[HSE03+SOC] Ti4Si2CdSb5 in Amm2, middle pair (remark: doubtful: it includes the strain energy of another functional's geometry): defect pairing energy (negative when pairing is favourable) = 0.236 eV
[GGA-PBEsol] Pb3S2Se in Immm, No. 71: elastic Debye temperature θD = 220.8 K
[MACE-MPA-0 (machine-learned potential)] Ta2WMn intermetallic in P4/mmm, No. 123: elastic stiffness c44 = 86.73 GPa, Poisson's ratio (Voigt–Reuss–Hill average) = 0.344, vL (polycrystal) = 5.215 km/s, S-wave velocity of the polycrystalline material = 2.543 km/s, elastic Debye temperature θD = 338.5 K
[optB88-vdW] potassium copper phosphide (K2CuP) in Cmcm, No. 63, neutral Cu self-interstitial, 32-atom simulation cell: computed largest Eg near the Fermi energy = 1.162 eV, computed electronic gap between occupied and empty levels = 0.000 eV
[GGA-PBEsol] MgHfZrPd in P4mm: lowest zone-centre optic mode frequency (negative when imaginary) = 119.9 cm⁻¹
[HSE] thallium chromium selenide (TlCr5Se8) in P-1, No. 2, Ni substituting for Cr (site 1 of 3), sublattice concentration 1/10: computed largest Eg near the Fermi energy = 0.271 eV, computed electronic gap between occupied and empty levels = 0.225 eV, net magnetic moment of the simulation cell (spin only) = 28 μB, max. atomic spin moment ms = 3.184 μB
[HSE] BaPo in Fm-3m, (110) surface, 5.0 Å film: average nearest-neighbour interatomic distance = 3.392 Å, geometric slab thickness excluding atomic radii = 2.615 Å, smallest interatomic separation = 3.392 Å
[TM] Hf5S3Se5Te2 in P3m1, No. 156, Br substituting for Se (site 2 of 5), sublattice concentration 1/15 (remark: doubtful: it includes the strain energy of another functional's geometry): substitutional energy = -0.04 eV
[HSE] cubic hafnium(IV) nitride, Bi substituting for Hf, sublattice concentration 1/12 (remark: doubtful: it includes the strain energy of another functional's geometry): substitutional energy = 8.84 eV
[LDA] MgZn2S2Se in Imm2, No. 44: electron effective mass = 0.16 m_0
[r²SCAN] yttrium zinc telluride (Y6ZnTe2) in P-62m, No. 189, S substituting for Te, sublattice concentration 1/6: a-axis length = 8.334 Å, cell parameter along the c axis = 4.065 Å, average distance from the impurity site to the 9 nearest atoms = 3.141 Å, ΔV_atom/V_atom = -1.903 %
[PET-OMat-S (machine-learned potential)] B1 quicklime, Sc substituting for Ca, sublattice concentration 1/16: substitutional energy = -0.09 eV